{"formula": "Ca2Bi2O7", "sg": "Imma", "xc": "PBEsol", "average electron effective mass [mₑ]": 0.25}
{"formula": "tetragonal Ta5W3 intermetallic", "sg": "P4/mmm, No. 123", "case": "neutral tungsten antisite on the tantalum site (WTa) (site 2 of 3), 32-atom host supercell, Ta-rich regime", "xc": "WC", "remark": "doubtful: it includes the strain energy of another functional's geometry", "defect formation enthalpy ΔH_f [eV]": 0.12}
{"formula": "BaCuGa2", "sg": "Cmcm", "case": "(001) surface, 10.6 Å film", "xc": "r²SCAN+D3(BJ)-ATM", "N(E) within ~0.2 eV of E_F [states/eV per atom]": 0.536}
{"formula": "rhombohedral BaNiSn2 intermetallic", "sg": "R-3m, No. 166", "case": "(11-20) slab, t_film = 4.3 Å", "xc": "PBEsol", "N(E) within ~0.2 eV of E_F [states/eV per atom]": 0.913}